DFT results

DFT-r2SCAN predicts that Na2MgZrSeS3 [C2/m] (C2/m order with 44% unlike pairs) has an E − E(Pm ordering) of 0.033 meV atom⁻¹.
CAM-B3LYP predicts that GaInN4SnZn [Aem2] (Cm ordered phase, 100% dissimilar pairs) (remark: doubtful: it includes the strain energy of another functional's geometry) has an E − E(Pm ordering) of -48.58 meV atom⁻¹.
HISS predicts that Pb3GeSe4 [R-3m] (remark: doubtful: it includes the strain energy of another functional's geometry) has an E − E(Pm ordering) of -5.381 meV atom⁻¹.
DFT-HSE06 gives Mo2SSe3 [P-1] (remark: doubtful: it includes the strain energy of another functional's geometry) an E − E(Pm ordering) of -0.368 meV atom⁻¹.
DFT-HSE06 gives Al2GaGeRhSc3Sn [Imm2] (remark: doubtful: it includes the strain energy of another functional's geometry) an E − E(Pm ordering) of 6.011 meV atom⁻¹.
DFT-PBEsol gives GeNiRhSi3 [Cm] an E − E(Pm ordering) of 6.290 meV atom⁻¹.
optB88-vdW predicts that Mo2Se3Te [P-1] (P-1 ordered phase, 41% dissimilar pairs) (remark: doubtful: it includes the strain energy of another functional's geometry) has an E − E(Pm ordering) of 4.721 meV atom⁻¹.
PET-OMAD-S (machine-learned potential) gives In3GaTeSe2S [Cm] (Cm order with 0% unlike pairs) (remark: doubtful: it includes the strain energy of another functional's geometry) an E − E(Pm ordering) of 11.11 meV atom⁻¹.
DFT-HSE06 predicts that CaLa3Pt2Si2 [Cm] (remark: doubtful: it includes the strain energy of another functional's geometry) has an E − E(Pm ordering) of 5.232 meV atom⁻¹.
HSE12 predicts that Hf3Rh4Si4Ti [Cc] (remark: doubtful: it includes the strain energy of another functional's geometry) has an E − E(Pm ordering) of 1.789 meV atom⁻¹.
DFT-r2SCAN gives In4N3P [Cm] an E − E(Pm ordering) of -2.811 meV atom⁻¹.
DFT-r2SCAN gives HgMg2Te4Zn [Pmm2] an E − E(Pm ordering) of 2.983 meV atom⁻¹.
PET-OMAD-S (machine-learned potential) gives Na2Sb2SeS3 [R-3m] (remark: doubtful: the cell's symmetry or starting geometry may have kept it from a lower structure) an E − E(Pm ordering) of 4.284 meV atom⁻¹.
SCAN+rVV10 gives Ga4Se3Te [R3m] (remark: doubtful: it includes the strain energy of another functional's geometry) an E − E(Pm ordering) of -4.415 meV atom⁻¹.
DFT-HSE06 predicts that Fe2NS3 [C2/m] (C2/m ordered phase, 50% dissimilar pairs) (remark: doubtful: it includes the strain energy of another functional's geometry) has an E − E(Pm ordering) of 70.70 meV atom⁻¹.
HISS predicts that Cl3CsIIn2Tl [Cm] (remark: doubtful: it includes the strain energy of another functional's geometry) has an E − E(Pm ordering) of -1.387 meV atom⁻¹.
HSE06+D3 predicts that Al3GaGe4Se4 [C2/m] has an E − E(Pm ordering) of -0.778 meV atom⁻¹.
PBEsol+D3(BJ) gives In4S3Te [C2/m] (Cm ordered phase, 0% dissimilar pairs) (remark: doubtful: it includes the strain energy of another functional's geometry) an E − E(Pm ordering) of -3.097 meV atom⁻¹.
TM predicts that Au2InSb [P-1] (remark: doubtful: it includes the strain energy of another functional's geometry) has an E − E(Pm ordering) of 2.508 meV atom⁻¹.
DFT-PBEsol gives Ba2Pd2S3Se [Ima2] an E − E(Pm ordering) of -0.906 meV atom⁻¹.
rMS-RPBEl gives BaSrH2Br4 [P1] (P1 order with 58% unlike pairs) (remark: doubtful: it includes the strain energy of another functional's geometry) an E − E(Pm ordering) of 3.944 meV atom⁻¹.